First-principles data

r2SCAN meta-GGA predicts that the NbRh<sub>3</sub>/Si(110) contact has a specific interface energy γ<sub>i</sub> of -0.83 J/m². r2SCAN meta-GGA gives the Ba/Ge(110) contact a specific interface energy γ<sub>i</sub> of -1.33 J/m².